At the r²SCAN level, HfZrTiGeO8 (space group P2, No. 3) (remark: doubtful: it includes the strain energy of another functional's geometry) shows a mixing energy relative to HfZrTi2O8 and HfZrGe2O8 in the P2 structure of -2.634 meV per atom.